DFT results

Pt₆MnMg₅ in Immm, orthorhombic was studied in SevenNet-0 (machine-learned potential) (remark: not the ground state), where its bulk modulus B equals 140 GPa. Zn₃BeS₃Se in P3m1, trigonal was studied in PBEsol, where its bulk modulus B equals 79 GPa. Within r2SCAN, V₃Ta₅N₈ in Amm2, orthorhombic is found to have a bulk modulus B of 348 GPa. Fe₂Ni₅Mn in I4/mmm, tetragonal was studied in PET-OMat-S (machine-learned potential), where its bulk modulus B equals 169 GPa. Within PBEsol, MnPt₅ in P4/mmm, tetragonal (remark: not the ground state) is found to have a bulk modulus B of 244 GPa. Within PBEsol, Al₅Ni in P3̄m1, trigonal is found to have a bulk modulus B of 98 GPa. Within MACE-MPA-0+D3(BJ) (machine-learned potential), CdLi₂SiSe₄ in Pmn2₁, orthorhombic is found to have a bulk modulus B of 39 GPa. Ni₄CoFe in C2/m, monoclinic was studied in EAM (force field), where its bulk modulus B equals 167 GPa. PtCoAs in F4̄3m, cubic was studied in PBEsol, where its bulk modulus B equals 198 GPa. Within PET-MAD-S 1.6 (machine-learned potential), BiIn₂AgSe₂ in I4̄m2, tetragonal is found to have a bulk modulus B of 43 GPa. SnTeSe in Pmn21 was studied in PBEsol, where its bulk modulus B equals 33 GPa. Co₃MoSi₂ in P4/mmm, tetragonal (in the MoRu₃Si₂ lattice) was studied in r2SCAN, where its bulk modulus B equals 105 GPa.